{"compound": "TaN", "space_group": "P-62m", "system": "Br trapped at a vacancy of Ta, the lowest of the inequivalent Ta sites, Br next to 6 N and 1 Ta", "method": "r2SCAN", "net Bader charge of bromine [e]": -0.37, "Br Bader volume [Å^3]": 18.7}
{"compound": "α-cristobalite SiO2(101) slab bearing 4.9 single silanols (≡Si-OH) per square nanometer of surface", "system": "band of the O-H stretch of weakly hydrogen-bonded OH bonded to Si (one mode per cell) at the reacting site before the step O-MoCl4* + N2H4 → O-MoCl3(NHNH2)* + HCl (earlier: MoCl5 binds at O-H and loses Cl as HCl), lateral cell size 1.6 nm²", "method": "PBEsol", "remark": "such values missed their lab check in r2SCAN+rVV10", "harmonic frequency [cm^-1]": 3479}
{"compound": "substitutional N on an O site near the amorphous SiO2/amorphous InGaZnO4 interface", "system": "site in the amorphous SiO2 film, 0.3 Å off interface 1, bonds to 1 indium, 1 silicon and 1 zinc", "method": "HSE06", "remark": "one site in one model; this method missed its lab check", "one third of the trace of the 14N hyperfine tensor A, atom with the most spin, charge state 0 [MHz]": 30.3}
{"compound": "the reaction SiH2I2* → SiH2I* + I* on Si-terminated CoSi2(111) precovered with 4.0 (Cp) per nm²", "system": "1.49 nm² cell", "method": "optB88-vdW//rev-vdW-DF2", "remark": "the same calculation in rev-vdW-DF2 missed its lab check on clean surfaces' barriers; the layer rearranges into a higher form than its reference, and a lower one may exist; the layer has a lower arrangement that the search missed; a lower path may have been missed; no saddle, and the path may rise further", "height of the proposed path's energy maximum above the individually adsorbed products [eV]": 1.58}
{"compound": "adsorbate-free anatase TiO2(101)", "system": "ordered monolayer of the phosphonic acid C11H26NO3P (R-PO(OH)2 → RPO3H* + H*, R = 11-aminoundecyl, H* on a surface anion)", "method": "rev-vdW-DF2", "remark": "not checked against measurements; a small difference, which magnifies errors", "energy change per molecule added on taking the packing density from 2.58 to 3.45 per nm² (negative if energy is released) [eV]": -2.8}
{"compound": "sapphire (Al2O3)", "system": "ruthenium atom occupying an aluminum lattice site, charge +1, spin 1, about C1 symmetry, nucleus: Al with 6 O at 1.83 to 2.00 Å, 2.85 Å from the atom with the most spin", "method": "r2SCAN on HSE06 geometries", "remark": "the isotropic part lacks core polarization", "²⁷Al Fermi contact coupling A_iso [MHz]": 4.95, "²⁷Al anisotropic hyperfine constant b (A∥ = a + 2b) [MHz]": 0.92}
{"compound": "Ga-site vacancy close to the interface of Si3N4 on the polar Al0.25Ga0.75N faces", "system": "distance into Al0.25Ga0.75N from interface 1 of 5.8 Å, interface 1 being the metal-polar (0001) face of Al0.25Ga0.75N against Si3N4, neighbours 4 N", "method": "HSE06", "remark": "one site in one model; the defect moves or rebonds away from this site; this method missed its lab check", "one third of the trace of the 14N hyperfine tensor A, atom with the most spin, charge state +2 [MHz]": 55.1}
{"compound": "amorphous oxide of In and Zn in the atomic ratio 1:5", "system": "O atom (bonded to 1 In and 3 Zn; 2.91 Å from the defect) at an O vacancy (charge +2; the missing O was bonded to 1 In and 3 Zn; nearest metals Zn at 2.0 Å, Zn at 2.2 Å, Zn at 2.5 Å, In at 2.6 Å and In at 3.3 Å)", "method": "HSE06 on r2SCAN geometries", "remark": "such values missed their lab check; a learned potential made the glass", "¹⁷O quadrupolar coupling constant C_Q [MHz]": 2.53}